Simulation summary

FeMgSc2 [P4/mmm]
functional: GGA-PBEsol
density of states within about 0.2 eV of the Fermi energy: 0.468 states/eV per atom

Mg3Zn2CdS3Se3 [Cm]
functional: HSE06 hybrid DFT
E_form: -1.15 eV/atom

Mo2S2SeTe5W2 [Cm], biaxially strained by +1.5% in the (001) plane
functional: rev-vdW-DF2
volume per atom: 23.9 Å^3/atom

O4ScTa [P21], [100], [010] shear strain component = +4.5%
functional: r2SCAN meta-GGA
calculated direct gap E_g,dir: 3.659 eV

BaCo4InO7 [F-43m]
functional: r2SCAN meta-GGA
calculated band gap: 0.00 eV

OSmSn [P4/nmm]
functional: PBEsol+SOC
density of states within about 0.2 eV of the Fermi energy: 2.772 states/eV per atom
largest on-site spin moment: 5.138 Bohr magnetons
maximum absolute local orbital moment: 2.178 Bohr magnetons

BaCaPb [Pnma], biaxially strained by -1.5% in the (100) plane
functional: r2SCAN meta-GGA
longest Ca–X distance (X = first-shell neighbor): 3.319 Å
ε_⊥ (normal to the (100) plane): 0.957 %

C38H40Cl6N6O2S2 [P-1]
functional: OFR2
calculated direct gap E_g,dir: 0.654 eV

Sc2AgZn [Pmma], +1.5% biaxial strain in the (001) plane, other dimensions held
functional: MACE-MPA-0 (machine-learned potential)
E_strained − E_unstrained: 4.375 meV per atom
mean in-plane stress (negative in compression): 2.304 GPa

AuCuO [P21/m], (100)-plane biaxial strain: +1%, cell clamped out of plane
functional: GGA-PBEsol
remark: doubtful: the gap is so narrow that the bands may be crossed or inverted
calculated direct gap E_g,dir: 0.141 eV

CaLiP [P63/mmc]
functional: SCAN+rVV10
volume per atom: 19.0 Å^3/atom

AgCdCsS2 [P2/c]
functional: DFT-LDA
conduction-band effective mass: 0.30 mₑ

CoNb2Si2 [C2/m]
functional: GGA-PBEsol
volume per atom: 13.9 Å^3/atom

MnGe7SeTe7 [Cm]
functional: r2SCAN meta-GGA
remark: doubtful
directionally averaged hole effective mass (harmonic mean): 0.205 mₑ

CaLa2O4 [Fd-3m], in the CaLu2O4 lattice
functional: GGA-PBEsol
elastic stiffness c11: 190.0 GPa
elastic stiffness c12: 229.9 GPa
elastic stiffness c44: 12.07 GPa

Fe2MnNi8 [C2/m]
functional: MEAM (force field)
Hill-averaged shear modulus G_H: 76.24 GPa
isotropic Young's modulus in the Voigt–Reuss–Hill (VRH) scheme: 200.3 GPa
ν_VRH: 0.314
longitudinal sound speed in the polycrystalline material: 5.745 km s⁻¹
polycrystalline shear wave velocity: 2.994 km s⁻¹
Debye temperature from elastic constants: 444.6 K

As2FePdSr [F222], +1.6% strain applied along the [001] axis
functional: GGA-PBEsol
calculated band gap: 0.00 eV

BiInCl6 [R-3]
functional: BEEF-vdW
minimum optical phonon frequency ω_min at the Γ point (imaginary modes negative): 58.39 cm^-1

FeMnO3 [P21/m], pressure: 4 GPa
functional: HSE06 hybrid DFT
largest on-site spin moment: 3.684 Bohr magnetons

AgIn2Ni3Zr2 [P-4m2], +3% strain applied along the [001] axis
functional: PET-OMat-S (machine-learned potential)
volume per atom: 16.8 Å^3/atom

pyrite-type GeN2, -2% strain applied along the [111] axis
functional: GW (G0W0@r2SCAN)
calculated band gap: 4.20 eV

Ga5In2P7 [R3m]
functional: LAK
calculated direct gap E_g,dir: 1.688 eV

C11H13ClN2O [P-1], +1.5% [100] uniaxial strain, lateral dimensions fixed
functional: rVV10
remark: doubtful: the cell isn't fully relaxed
conduction-band effective mass: 5.00 mₑ

SnZr2S3Se3 [R3]
functional: r2SCAN+D3(BJ)
D_calc: 4.751 g/cm^3
mean nearest-neighbor separation: 2.587 Å
a: 6.484 Å
lattice constant c: 18.26 Å
average Sn-site bond length (6 nearest neighbors): 2.649 Å